compound	space group	system	functional	result
HgZrTeO6	P312, No. 149	temperature: 300	Boltzmann equation in PET-OMAD (on a structure that the potential relaxed and DFT didn't)	phonon mean-free-path at a normalised accumulated thermal conductivity of 0.5 at room temperature (Peierls–Boltzmann equation, ML interatomic potential) 5.9 nm
β-PtO2	-	temperature: 300	Boltzmann equation in PET-MAD (on a structure that the potential relaxed and DFT didn't)	phonon mean-free-path at a normalised accumulated thermal conductivity of 0.5 at room temperature (Peierls–Boltzmann equation, ML interatomic potential) 72.3 nm
P2-type NaCoO2	-	temperature: 300	Boltzmann equation in PET-MAD (on a structure that the potential relaxed and DFT didn't)	phonon mean-free-path at a normalised accumulated thermal conductivity of 0.5 at room temperature (Peierls–Boltzmann equation, ML interatomic potential) 42.4 nm
CdGeP2O8	C2/m, No. 12	temperature: 300	Boltzmann equation in PET-MAD (on a structure that the potential relaxed and DFT didn't)	phonon mean-free-path at a normalised accumulated thermal conductivity of 0.5 at room temperature (Peierls–Boltzmann equation, ML interatomic potential) 8.2 nm
BiTaO4	C2/c, No. 15	temperature: 300	Boltzmann equation in PET-OMAD (on a structure that the potential relaxed and DFT didn't)	phonon mean-free-path at a normalised accumulated thermal conductivity of 0.5 at room temperature (Peierls–Boltzmann equation, ML interatomic potential) 13.1 nm
CaPtO2	C2/m, No. 12	temperature: 300, grain: 20	Boltzmann equation in PET-MAD (on a structure that the potential relaxed and DFT didn't)	phonon mean-free-path at a normalised accumulated thermal conductivity of 0.5 at room temperature (Peierls–Boltzmann equation, ML interatomic potential) 47.4 nm; average lattice thermal conductivity at room temperature for a grain size of 20 nm (BTE, machine-learning potential) 7.3 W m⁻¹ K⁻¹
Na2S	P-62m, No. 189	temperature: 300	Boltzmann equation in PET-MAD (on a structure that the potential relaxed and DFT didn't)	phonon mean-free-path at a normalised accumulated thermal conductivity of 0.5 at room temperature (Peierls–Boltzmann equation, ML interatomic potential) 4.2 nm
Sr3Be2P2F4	I4/mmm, No. 139	temperature: 300	Boltzmann equation in PET-OMAD (on a structure that the potential relaxed and DFT didn't)	phonon mean-free-path at a normalised accumulated thermal conductivity of 0.5 at room temperature (Peierls–Boltzmann equation, ML interatomic potential) 11.2 nm
Sc2S3	Immm	temperature: 300	Boltzmann equation in PET-OMAD (on a structure that the potential relaxed and DFT didn't)	phonon mean-free-path at a normalised accumulated thermal conductivity of 0.5 at room temperature (Peierls–Boltzmann equation, ML interatomic potential) 32.1 nm
ScGaF6	R-3	temperature: 300	Boltzmann equation in PET-MAD (on a structure that the potential relaxed and DFT didn't)	phonon mean-free-path at a normalised accumulated thermal conductivity of 0.5 at room temperature (Peierls–Boltzmann equation, ML interatomic potential) 8.7 nm
PbHfB2O6	R-3, No. 148	temperature: 300	Boltzmann equation in PET-OMat (on a structure that the potential relaxed and DFT didn't)	phonon mean-free-path at a normalised accumulated thermal conductivity of 0.5 at room temperature (Peierls–Boltzmann equation, ML interatomic potential) 4.4 nm
NaCo2AuO4	P-6m2, No. 187	temperature: 300	Boltzmann equation in PET-MAD (on a structure that the potential relaxed and DFT didn't)	phonon mean-free-path at a normalised accumulated thermal conductivity of 0.5 at room temperature (Peierls–Boltzmann equation, ML interatomic potential) 47.3 nm
Tl2Cu2Sn3Se8	C2/m, No. 12	temperature: 300	Boltzmann equation in PET-MAD, on a structure that the potential relaxed and DFT didn't	phonon mean-free-path at a normalised accumulated thermal conductivity of 0.5 at room temperature (Peierls–Boltzmann equation, ML interatomic potential) 3.9 nm
CuAl4As3Se2	I-4m2, No. 119	temperature: 300	Boltzmann equation in PET-MAD (on a structure that the potential relaxed and DFT didn't)	phonon mean-free-path at a normalised accumulated thermal conductivity of 0.5 at room temperature (Peierls–Boltzmann equation, ML interatomic potential) 76.9 nm
O3-NaRhO2	R-3m	temperature: 300	Boltzmann equation in PET-MAD (on a structure that the potential relaxed and DFT didn't)	phonon mean-free-path at a normalised accumulated thermal conductivity of 0.5 at room temperature (Peierls–Boltzmann equation, ML interatomic potential) 68.2 nm
PdO2	Pnnm, No. 58	temperature: 300	Boltzmann equation in PET-MAD (on a structure that the potential relaxed and DFT didn't)	phonon mean-free-path at a normalised accumulated thermal conductivity of 0.5 at room temperature (Peierls–Boltzmann equation, ML interatomic potential) 52.7 nm